Simulation summary

At the PBEsol level, Ir5Ni4 in I4/mmm (on the lattice of Co5Ni4) shows a DOS within ~0.2 eV of E_F of 1.298 states/eV per atom.

At the BLYP level, InBi3Te6 in R3m shows a theoretical E_g^dir of 0.604 eV.

According to r2SCAN, Mg3Zr2Hf in I4/mmm (biaxial ε_∥ = -1%, (110) plane) has an out-of-plane strain normal to (110) of 1.541 %.

According to PBEsol, Al3InP3As in Pmm2 has an E_form of -0.44 eV/atom.

According to PBEsol, SnPb4S3Se2 in I4/mmm has a min. optical phonon freq. at Γ (imag. as negative) of -75.86 cm^-1.

At the HSE06 level, Cu3P (tricopper phosphide) in Pm-3m shows a volumetric mass density of 4.304 g/cm3, an average nearest-neighbor distance of 2.203 Å, a unit-cell parameter a of 4.406 Å and a mean P-site bond distance (CN = 6) of 2.203 Å. Measurements on Cu3P (P63cm) find a density of 7.147 g/cm³.

According to PBEsol, 1T-tantalum(IV) telluride in P-3m1 has a DOS within ~0.2 eV of E_F of 0.612 states/eV per atom and a mean magnitude of the group velocity on the Fermi surface of 4.995 10⁵ m/s.

According to PBEsol, CuAg4Co3 in P2/m has a shortest Co–neighbor distance in the first coordination shell of 2.467 Å and a d_max from Co to its first coordination shell of 2.801 Å.

According to HSE06+BSE, Sr2MgSe3 in P-3m1 has a n_BSE(589 nm) of 2.617.

According to PBEsol, Nb6C3N in R3 has an E_form of -0.77 eV/atom.

At the PET-MAD-S 1.6+D3(BJ) (machine-learned potential) level, rhombohedral diantimony tritelluride (+3.38% shear, axes [1-100] and [0001]) shows a strain energy E_s of 2.184 meV per atom and a shear stress of 0.582 GPa.

At the PBEsol level, SrNb2O6 in P-31m (-2.4% biaxial strain in the (0001) plane, other dimensions held) (remark: doubtful) shows a direction-averaged hole mass m_h (harmonic mean) of 1.258 m0.